Calculated properties

Calculations on Rh dissolved in trigonal V₂N (divanadium nitride) (P-31m) (rich limits from the elemental reference phases or the onset of spontaneous vacancy formation, neglecting secondary compound phases) with PBEsol on r²SCAN geometries (remark: not checked against measurements) yield an equilibrium activation energy of diffusion as an interstitial, from its most stable site (V-rich) of 4.24 eV and an equilibrium activation energy of diffusion as an interstitial, from its most stable site (N-rich) of 5.92 eV.
With TASK, we obtain for a regular Si-Si bond with added N near the interface of SiO2 on Si0.5Ge0.5(001) strained to Si (1.6 Å into the Si0.5Ge0.5 from interface 1) (remark: one site in one model; a metastable level in HSE06; its rebonding leaves an atom further out short of a bond; the same calculation in HSE06 missed its lab check) a transition level above valence band of Si0.5Ge0.5 (0/-1) of 0.08 eV.
With rev-vdW-DF2, we obtain for the reaction Rh(MeCp)(chd)* → Rh(chd)* + (MeCp)* on Rh(111) precovered with 1.3 (MeCp) per nm² (1.57 nm² cell, chd: 1,3-cyclohexadiene) (remark: this method missed its lab check on clean surfaces' barriers; any barrier to entering the layer is left out; the saddle is mainly another motion than the bond's breaking) an energy of the transition state relative to the gas-phase reactant of -0.42 eV.
Calculations on an Al atom (bonded to 1 H at 1.78 Å, 1 O at 1.97 Å and 4 Ti at 2.74 to 2.88 Å; bonded to the added H; in the electrode's outer plane) at interstitial H (0.9 Å outside the electrode's outer plane) in a stack of amorphous HfO₂ film with Ti₃AlC(001) top and bottom electrodes with PBEsol ΔSCF on r²SCAN geometries (remark: atoms' shifts narrowly missed their lab check; one small model of the interface; the stack's own moments are left out) yield a core-level Al 2p binding energy (from the Fermi level, calibrated to one measured line) of 73.04 eV.
Calculations on a surface Ge atom (bonded to 3 Ge, and to Ru of the adsorbate; 0.5 Å below the adsorbate-free surface's top heavy atom; one of 2 alike) beside intact adsorbed Ru(EtCp)2 on p(2×2) asymmetric-dimer reconstruction of clean Ge(100) (surface coverage 0.78 nm⁻²) with r²SCAN+rVV10 (remark: partly dissociated, with a bond stretched by over 18%) yield a shortest bond length Ge-Ge of 2.50 Å, a longest bond length Ge-Ge of 2.60 Å and a bond length Ge-Ru (to the adsorbate) of 2.59 Å.
With transition-state theory on RPBE with r²SCAN+rVV10's prefactor, we obtain for a single Cr adatom on Al(110) (remark: the same calculation in r2SCAN+rVV10 missed its lab check on barriers; the adatom is metastable, as it's lower once it enters or rearranges the surface) a rate per path of hopping in the second easiest direction (25 °C) of 1.3e-07 s⁻¹, a rate per path of hopping in the second easiest direction (100 °C) of 0.0012 s⁻¹, a rate per path of hopping in the second easiest direction (250 °C) of 36 s⁻¹ and a rate per path of hopping in the second easiest direction (400 °C) of 11000 s⁻¹.
With r²SCAN molecular dynamics, we obtain for one impact of a neutral 25 eV Ar atom on β-Si₃N₄(0001) with surface densities of 6.0 nm⁻² for NH₂ and 6.0 nm⁻² for NH (incident along the normal, on a line that passes 1.55 Å from H 0.1 Å above the top and 0.40 Å from H 0.8 Å below the top, slab at 0 K, depths below the host's highest atom, negative above it) (remark: one trajectory, not a mean) a distance from the projectile to its nearest atom (at 1.2 fs) of 2.99 Å, a distance from the projectile to its nearest atom (at 7.1 fs) of 2.46 Å, a distance from the projectile to its nearest atom (at 13 fs) of 2.04 Å, a distance from the projectile to its nearest atom (at 19 fs) of 1.73 Å, a distance from the projectile to its nearest atom (at 26 fs) of 1.78 Å and a distance from the projectile to its nearest atom (at 28.7 fs) of 1.75 Å.
With ωB97M-V//ωB97X-D3(BJ), we obtain for the gas-phase ion-pair formation e⁻ + NbCl4(OSiMe3) → NbCl3(OSiMe3)⁺ + Cl⁻ + e⁻ (remark: not checked against measurements) a thermochemical threshold energy at 0 K of 6.40 eV.
With HSE, we obtain for interstitial H near the interface of HfO2 on In-terminated InAs(001) (1.8 Å into the InAs from interface 1, the upper cation-terminated (001) face of InAs against HfO2, bonded to 1 O at charge +1, bonded to 1 In at charge -1) (remark: one site in one model; its depth differs with its charge) a net spin moment (charge state +1) of 0.00 μB, a length of the H atom's shortest bond, to O (charge state +1) of 0.988 Å and an intrinsic atomic orbital (IAO) charge of the H atom (charge state +1) of 0.36 e.
With G0W0@ωB97X-D3(BJ)//ωB97X-D3(BJ), we obtain for gaseous Sn(acac)2 (name: bis(acetylacetonato)tin) (remark: not checked against measurements) a binding energy of occupied level 2 (counted from the highest, with levels of like energy grouped) of 8.7 eV, a binding energy of occupied level 3 (counted from the highest, with levels of like energy grouped) of 9.7 eV, a binding energy of occupied level 4 (counted from the highest, with levels of like energy grouped) of 11.0 eV, a binding energy of occupied level 5 (counted from the highest, with levels of like energy grouped) of 11.7 eV, a binding energy of occupied level 6 (counted from the highest, with levels of like energy grouped) of 12.3 eV and a binding energy of occupied level 7 (counted from the highest, with levels of like energy grouped) of 12.6 eV.
Calculations on gaseous SnMe3(SiH3) (name: trimethyl(silyl)tin) with binary-encounter-Bethe (BEB) theory on G0W0 levels//ωB97X-D3(BJ) (remark: this method missed its lab check) yield a peak total electron-impact ionization cross section of 19.0 Å².
Calculations on the Fe_B defect in zinc-blende boron nitride (total spin moment of 4 μB in the +1 charge state and 5 μB in the 0 charge state, with a metastable structure in the +1 charge state) with HISS (remark: a lower electronic state was found; from an extrapolated curve; such barriers missed their lab check, and real ones can be far lower) yield a classical capture barrier from the configuration-coordinate curves (hole capture at charge 0) of 0.01 eV.
With r²SCAN, we obtain for 4H-SiC:Be (P63mc, 1.56% of Si sites, [Be] = 7.6×10²⁰ cm⁻³) (neutral dopant superlattice, h site with 4 C nearest neighbors, lattice fixed at the undoped r2SCAN value, 3m site) (remark: not checked against measurements; another form is close in energy, and other methods may prefer it) a mean linear lattice strain if the cell were freed of -0.022 %, a lattice strain along c if the cell were freed of 0.058 %, a lattice strain perpendicular to c if the cell were freed of -0.062 %, a linear lattice strain per dopant density of -0.29 Å³ and a calculated change in the band gap from the dopants' lattice strain alone of -0.006 eV.
With transition-state theory on RPBE//r²SCAN+rVV10, we obtain for the etch step H(g) → H (on the site's own Si), with the surface's Si-C parted (the first reaction of H• near the Si-O back bond of (*CH2)2(*O)SiF; CH2 in place of two of the site's O neighbours) on single-silanol-terminated (101) surface of α-cristobalite SiO₂ with a hydroxyl density of 4.9 nm⁻² (periodic slab with a lateral area of 1.63 nm²) (remark: r2SCAN+rVV10 missed its lab check on barriers; another bond may react more easily; semilocal DFT tends to lower or remove radicals' barriers) a log10 of the rate of crossing the barrier in s⁻¹ (from the gas at 1 Torr, per free site, 25 °C) of -8.6, a log10 of the rate of crossing the barrier in s⁻¹ (from the gas at 1 Torr, per free site, 250 °C) of -2.9 and a log10 of the rate of crossing the barrier in s⁻¹ (from the gas at 1 Torr, per free site, 600 °C) of 0.2.
Calculations on SiCl3F adsorbed on Si/Ti-terminated Ti5Si3(0001) with rev-vdW-DF2 (remark: this method missed its lab check on binding energies; the program warned about an electronic state) yield a harmonic free energy of adsorption at 10 Pa (200 °C) of -1.12 eV, a harmonic free energy of adsorption at 10 Pa (300 °C) of -0.87 eV and a harmonic free energy of adsorption at 10 Pa (400 °C) of -0.62 eV.
With binary-encounter-Bethe (BEB) theory on G0W0 levels//ωB97X-D3(BJ), we obtain for gaseous Ni(EtCp) (name: (ethylcyclopentadienyl)nickel) (remark: not checked against measurements) a total electron-impact ionization cross section at 8 eV of 0.226 Å², a total electron-impact ionization cross section at 10 eV of 1.02 Å², a total electron-impact ionization cross section at 12 eV of 1.97 Å², a total electron-impact ionization cross section at 15 eV of 4.33 Å², a total electron-impact ionization cross section at 20 eV of 8.85 Å² and a total electron-impact ionization cross section at 30 eV of 15.5 Å².
With RPBE on r²SCAN+rVV10 geometries, we obtain for a short-circuited RuAl(001)/Al₀.₆₇Sc₀.₃₃N(0001)/RuAl(001) capacitor with a wurtzite film and Ru-terminated electrodes (8 cation planes thick, ordered alloy with zigzag chains of the rarer cation, CsCl-type RuAl strained to fit the film, abrupt single-domain model, polarized from bottom to top, with one N moved from the film's outermost layer into the electrode at the top interface, one per 83 Å², neutral cell) (remark: not checked against measurements; the electrode is strained by up to 5.5%) an energy to move that N into the electrode of 3.01 eV.
Calculations on the second intermediate of Si–N bond scission in Si(NH₂)F₂–NHSiH₃ (silicon nitride cluster model) by H₃PO₄ plus H₃O⁺ in aqueous solution (3 further explicit waters, etchant at 1 mol/L, its parts already together, associative path; at this point: adduct) with ωB97M-V/SMD//B3LYP-D4 yield a Si-N Wiberg bond order (bond to the leaving group) of 0.50, an intrinsic atomic orbital charge on the central Si of 1.97 e, an intrinsic atomic orbital charge on the leaving N of -0.93 e and a Si-O Wiberg bond order (new bond) of 0.67.
Calculations on one adsorbed Mn atom on the bare (110) surface of GaAs with r²SCAN+rVV10 yield a distance to the nearest Ga atom (at its lowest site) of 2.50 Å, a height above the clean surface's outermost atom (at its lowest site) of 0.48 Å, a Bader charge (at its lowest site) of 0.77 e and a magnitude of its Hirshfeld spin moment (at its lowest site) of 4.66 μB.
Calculations on a Ga atom (bonded to 4 O; 3.36 Å from the defect) at an O vacancy holding one H (charge +1; as H on metal; the missing O was bonded to 2 Ga and 1 Zn; nearest metals Ga at 2.1 Å, Zn at 2.4 Å, Ga at 2.5 Å, Ga at 2.6 Å and Zn at 3.2 Å) in amorphous Ga-Zn mixed oxide with a molar Ga-to-Zn ratio of 2:1 with r²SCAN (remark: not checked against measurements; a learned potential made the glass; without the cell's charged background, about 0.2 eV higher per unit of positive charge; with the core hole its sign may differ) yield an initial-state Ga 1s binding-energy shift (relative to its element's mean in the defect-free film) of 0.20 eV and an initial-state Ga 1s binding-energy shift (relative to the same atom without the defect) of -0.01 eV.
With r²SCAN+rVV10 on r²SCAN geometries, we obtain for an added W atom in a-Al₃O₃N (0 charge state, average over supercells) (remark: not checked against measurements; a learned potential made the glass; charge or spin leaves the guest in some cells; an electronic state is unsure; a lower path may be missing) a barrier to migrate 10 Å from its lowest site of 4.47 eV.
With rev-vdW-DF2, we obtain for TiCl₄/H-covered γ-TiAl(110) (Al-terminated, 8.8 H/nm²) (simulation cell of 1.37 nm² in the surface plane) a net Bader charge on the adsorbate of -1.75 e, a work function change on adsorption of 0.76 eV and a highest harmonic wavenumber of the adsorbate of 307 cm-1.
Calculations on the Mnᵢ defect in rutile germanium oxide (P4₂/mnm) with HSE (remark: a lower state may be missing; this method missed its lab check on levels) yield a zero phonon line (hole capture at charge +2) of 2.29 eV, a relaxation energy (hole capture at charge +2) of 1.37 eV, a mean phonon energy (hole capture at charge +2) of 80 meV, a lower bound on the Huang Rhys factor (hole capture at charge +2) of 17.3, a classical barrier to nonradiative capture (hole capture at charge +2) of 0.15 eV and an emission peak if radiative (hole capture at charge +2) of 0.92 eV.
With transition-state theory on RPBE with PBEsol's prefactor, we obtain for a single Ir adatom at an A-type step on Ir(111) with Ni in every other edge site (remark: the same calculation in r2SCAN+rVV10 missed its lab check on barriers; the adatom is metastable, as it's lower once it enters or rearranges the surface; the added element's arrangement is assumed; the prefactor is assumed, and may be tenfold off) a rate per path of descending the step by exchange (25 °C) of 1.1e+08 s⁻¹, a rate per path of descending the step by exchange (100 °C) of 8.6e+08 s⁻¹, a rate per path of descending the step by exchange (250 °C) of 9e+09 s⁻¹ and a rate per path of descending the step by exchange (400 °C) of 3.3e+10 s⁻¹.
With r²SCAN, we obtain for a Zn atom (neighbours O at 1.95, 1.99, 2.13 and 2.28 Å; H at 1.69 Å; nearest metal Ga at 2.79 Å; 1.69 Å from the defect) at interstitial H (charge -1; as H on metal; nearest metals Zn at 1.7 Å, Ga at 1.9 Å, Zn at 2.4 Å, Ga at 2.5 Å and In at 3.4 Å) in amorphous 1:2:1 indium-gallium-zinc oxide (remark: such values missed their lab check; a learned potential made the glass; usually not the lowest form at this charge) a quadrupole coupling C_Q of ⁶⁷Zn of 19.8 MHz and a field-gradient asymmetry η of 0.71.
With HSE06 on r²SCAN geometries, we obtain for an O atom (bonded to 2 In and 2 Zn; 2.68 Å from the defect) at an O vacancy holding one H (charge +1; as H on metal; the missing O was bonded to 2 In and 2 Zn; nearest metals Zn at 1.9 Å, In at 2.3 Å, Zn at 2.6 Å, In at 2.7 Å and Zn at 3.1 Å) in amorphous In-Zn mixed oxide with a molar In-to-Zn ratio of 1:2 (remark: such values missed their lab check; a learned potential made the glass) a quadrupole coupling C_Q of ¹⁷O of -1.75 MHz.
Calculations on the Mo_Sn defect in rutile stannic oxide (P4₂/mnm) (net spin moment: 1 μB for charge +1, 2 μB for charge 0) with HISS (remark: such values missed their lab check) yield a vertical emission energy if radiative (electron capture at charge +1) of 0.15 eV, a vertical photoionization energy (electron release from charge 0) of 2.05 eV, a vertical emission energy if radiative (hole capture at charge 0) of 2.00 eV and a vertical photoionization energy (hole release from charge +1) of 3.90 eV.
With r²SCAN, we obtain for an O atom (neighbours Zn at 1.88 Å (which has 4 O), In at 2.03 Å (5 O), In at 2.16 Å (5 O); 3.18 Å from the defect) at an O vacancy with one H 3.4 Å away (charge -1; as H on metal; the missing O was bonded to 3 In and 1 Zn; the metals nearest to the vacant site are Zn at 1.6 Å, In at 1.9 Å, In at 1.9 Å, In at 2.8 Å and In at 3.4 Å) in amorphous In-Zn oxide (In:Zn = 1:1) (remark: not checked against measurements; a learned potential made the glass; it may ionize in a larger cell; metals trap two of the electrons, and in HSE06 such forms are almost never as stable as charge +1; without the cell's charged background, about 0.2 eV higher per unit of positive charge; with the core hole its sign may differ) an initial-state O 1s binding-energy shift (relative to its element's mean in the defect-free film) of -0.38 eV and an initial-state O 1s binding-energy shift (relative to the same atom without the defect) of -0.59 eV.
Calculations on the reaction Cu(cyclo[CH2CH2CHCHCH2CHCHCH])* → Cu* + cyclo[CH2CH2CHCHCH2CHCHCH]* on Al/Cu-terminated θ-CuAl2(101) with rev-vdW-DF2 (remark: this method missed its lab check; the saddle has no imaginary mode on a rigid slab; the surface itself rearranges) yield an activation barrier from the adsorbed reactant of 0.49 eV.
Calculations on Mg on Ti's site next to interstitial H in rutile TiO2 (P42/mnm) (charge 0, spin 1/2, about C1 symmetry, nucleus: O with 3 Ti at 1.93 to 1.99 Å, 2.72 Å from the atom with the most spin) with HSE (remark: this charge is never the stable one) yield a net p spin on the atom (in its PAW sphere) of 0.028 electrons.
Calculations on interstitial Ga in TaB2 (P6/mmm) with PBEsol on r²SCAN geometries (remark: not checked against measurements; it pushes an atom of B off its site) yield a solution energy (against bulk Ga) of 8.61 eV.
Calculations on wurtzite GaN with Ca on 25% of the cation sites and Nb on 12.5% of the cation sites (stress-free, one quasi-random Ga30Ca12Nb6N48 cell) with r²SCAN (remark: the same calculation in r2SCAN+rVV10 missed its lab check) yield an optical permittivity perpendicular to c of 6.03 and an optical permittivity along c of 5.98.